B3LYP-D4/C-PCM with no outer waters gives aqueous-phase [As(HPO₄)(OH)₄]− (trigonal bipyramidal, singlet, ligand bound by 1 phosphoryl O, protonated at phosphoryl O; ligand, in any protonation state: phosphate) a bond length from As to the ligand's phosphoryl O of 1.883 Å, a shortest distance from As to a coordinated hydroxide oxygen of 1.740 Å and a maximum As–OH bond distance of 1.811 Å.